Simulation summary

titanium trialuminide (TiAl₃) (I4/mmm), W diffusion via vacancies, solute W substituted for Al plus an Al vacancy as the starting pair, whose minimum-energy configuration has W on the Ti site, rich conditions bounded by the pure elements or by vacancies forming spontaneously, ignoring competing phases by PBEsol on r²SCAN geometries (remark: the same calculation in r2SCAN missed its lab check; a lower, disordered structure isn't counted; an upper bound; diffusion in real samples may be far faster) -> activation energy for diffusion including vacancy formation in the titanium-rich limit 2.82 eV, activation energy for diffusion including vacancy formation in the aluminum-rich limit 3.36 eV
titanium silicocarbide (Ti₃SiC₂) (P6₃/mmc), Mo diffusion via vacancies, Si-site substitutional–vacancy pair, vacancy also on the Si site by optB86b-vdW on r²SCAN geometries (remark: the same calculation in r2SCAN missed its lab check; diffusion in real samples may be far faster) -> activation energy for diffusion including the vacancy formation energy relative to bulk silicon 3.18 eV
rhodium aluminide (RhAl) (Pm3̄m), Pt diffusion via vacancies, substitutional on the Rh site, paired with a Rh vacancy, chemical potentials limited by the elemental phases or spontaneous vacancy formation, competing compounds neglected by r2SCAN (remark: this method missed its lab check; an upper bound; diffusion in real samples may be far faster) -> activation energy for diffusion including vacancy formation in the rhodium-rich limit 5.18 eV, activation energy for diffusion including vacancy formation in the aluminum-rich limit 3.40 eV
dinickel silicide (Ni₂Si) (Pnma), Os diffusion via vacancies, Ni-substitutional, in a pair with V_Ni, axes chosen so that c > a > b, rich limits at Δμ_i = 0 or zero vacancy formation energy, whichever is reached first, without other compounds by optB86b-vdW on r²SCAN geometries (remark: the same calculation in r2SCAN missed its lab check; diffusion in real samples may be far faster) -> activation energy for diffusion including vacancy formation in the nickel-rich limit 2.67 eV, activation energy for diffusion including vacancy formation in the silicon-rich limit 1.86 eV
TaN (P-6m2), Os migration by the vacancy mechanism, on N's site, paired with a vacancy of N, rich limits set by the pure elements or spontaneous vacancies, ignoring other compounds by RPBE on r²SCAN geometries (remark: the same calculation in r2SCAN missed its lab check; may not be converged with the cell's size; diffusion in real samples may be far faster) -> activation energy for diffusion including vacancy formation in the tantalum-rich limit 3.59 eV, activation energy for diffusion including vacancy formation in the nitrogen-rich limit 5.48 eV
molybdenum phosphide (MoP) (P6̄m2), Ge diffusion via vacancies, substitutional on the P site, paired with a P vacancy, chemical potentials limited by the elemental phases or spontaneous vacancy formation, competing compounds neglected by optB86b-vdW on r²SCAN geometries (remark: the same calculation in r2SCAN missed its lab check; diffusion in real samples may be far faster) -> activation energy for diffusion including vacancy formation in the molybdenum-rich limit 3.64 eV, activation energy for diffusion including vacancy formation in the phosphorus-rich limit 5.01 eV
elemental silver (Ag) (Fm3̄m), Ni diffusion via vacancies, Ag-site substitutional–vacancy pair, vacancy also on the Ag site by PBEsol on r²SCAN geometries (remark: the same calculation in r2SCAN missed its lab check on differences between solutes) -> E_a for diffusion, equilibrium c_v 2.00 eV, activation energy of diffusion at a fixed vacancy concentration 1.01 eV
RuTi (Pm3̄m), Ir diffusion via vacancies, substitutional on the Ru site, paired with a Ru vacancy, chemical potentials limited by the elemental phases or spontaneous vacancy formation, competing compounds neglected by PBEsol on r²SCAN geometries (remark: the same calculation in r2SCAN missed its lab check; an upper bound; diffusion in real samples may be far faster) -> activation energy for diffusion including vacancy formation in the ruthenium-rich limit 7.12 eV, activation energy for diffusion including vacancy formation in the titanium-rich limit 5.61 eV
ruthenium monosilicide (RuSi) (Pm3̄m), Mn diffusion via vacancies, substitutional on the Ru site, paired with a Ru vacancy, chemical potentials limited by the elemental phases or spontaneous vacancy formation, competing compounds neglected by optB86b-vdW on r²SCAN geometries (remark: the same calculation in r2SCAN missed its lab check; an upper bound; sensitive to the numerical settings; diffusion in real samples may be far faster) -> activation energy for diffusion including vacancy formation in the ruthenium-rich limit 5.45 eV, activation energy for diffusion including vacancy formation in the silicon-rich limit 4.85 eV
Ti₂AlN (P6₃/mmc), Au diffusion via vacancies, Al-site substitutional–vacancy pair, vacancy also on the Al site by r2SCAN (remark: this method missed its lab check; diffusion in real samples may be far faster) -> activation energy for diffusion including the vacancy formation energy relative to bulk aluminum 4.01 eV
ScAl (Pm3̄m), Ru diffusion via vacancies, solute Ru substituted for Sc plus an Sc vacancy as the starting pair, whose minimum-energy configuration has Ru on the Al site, rich conditions bounded by the pure elements or by vacancies forming spontaneously, ignoring competing phases by optB86b-vdW on r²SCAN geometries (remark: the same calculation in r2SCAN missed its lab check; the whole cell distorts, so it may depend on the cell's size; may not be converged with the cell's size; an upper bound; diffusion in real samples may be far faster) -> activation energy for diffusion including vacancy formation in the scandium-rich limit 2.37 eV, activation energy for diffusion including vacancy formation in the aluminum-rich limit 1.41 eV
OsAl (Pm3̄m), Rh diffusion via vacancies, substitutional on the Al site, paired with an Al vacancy, chemical potentials limited by the elemental phases or spontaneous vacancy formation, competing compounds neglected by r2SCAN (remark: this method missed its lab check; a lower, disordered structure isn't counted; an upper bound; diffusion in real samples may be far faster) -> activation energy for diffusion including vacancy formation in the osmium-rich limit 5.98 eV, activation energy for diffusion including vacancy formation in the aluminum-rich limit 6.87 eV